Simulation summary

Formula & Space group & Case & Method & Total magnetic moment per atom [μ_B/atom] & measured \\
\hline
Fe$_{2}$GaO$_{4}$ & Imma, No. 74 & (100) in-plane biaxial strain of -1% & GGA-PBEsol & 0.1 & unstrained Fe2GaO4 (spinel, Fd-3m): saturation moment per atom 0.679 μB (quenched) \\